Computed values

r²SCAN molecular dynamics gives the recoil ejection of HfCl(OH2) from the surface of amorphous HfO2 with 6.7 OH per nm², then modified (added HCl: 3.3 per nm²) (kick along the outward normal to the group fragment of 1 Hf, 1 Cl, 1 O and 2 H as a whole, which has 5 Hf-O bonds to the surface and whose Hf lies 2.37 Å below the highest atom, 1.19 nm² cell at 0 K) (remark: not checked against measurements; may be off, as the trajectory didn't conserve energy well; a learned potential made the glass; the threshold for a recoil of one of its atoms alone could be quite different) a threshold kick energy for the Hf to escape as HfCl(OH)$_3$ of 11.1 eV.
r²SCAN molecular dynamics gives the recoil ejection of Cl from the surface of pristine Mo(110) after an uptake of 10.7 Cl atoms nm⁻² (Cl knocked outward at 0° to the surface normal, no atom higher, 1 Cl-Mo bond to the substrate, 0.84 nm² supercell at 0 K) (remark: this method missed its lab check on differences between elements' cohesive energies; the fragment may still share charge with the slab where its flight was stopped) a recoil energy threshold of 3.33 eV and a threshold recoil energy divided by the unrelaxed removal energy of 1.00.
r²SCAN molecular dynamics predicts that the recoil ejection of SiI from the surface of slab of Si(100)-(2×1) with each dimer atom capped by one H and 6.8 caps per nm² subsequently exchanged for I (COM kick to SiI along the outward normal, 3 Si-Si bonds to slab, group's Si at depth 2.45 Å from topmost atom, A$_{cell}$ = 1.18 nm², T = 0 K) (remark: this method missed its lab check on differences between elements' cohesive energies; a weaker kick already tears the group apart; the threshold for a recoil of one of its atoms alone could be quite different) has a threshold recoil energy (at which the Si leaves as Si) of 26.7 eV.
r²SCAN molecular dynamics gives the recoil ejection of OH from the surface of chlorinated α-Al2O3(0001), with 5.1 terminal Cl and 5.1 bridging OH per nm² (kick along the outward normal to the group OH as a whole, which has 3 O-Al bonds to the surface and whose O lies 2.63 Å below the highest atom, 1.37 nm² cell at 0 K) (remark: not checked against measurements; it passes close to another atom; the threshold for a recoil of one of its atoms alone could be quite different) a recoil energy threshold of 10.4 eV and a threshold recoil energy divided by the unrelaxed removal energy of 1.48.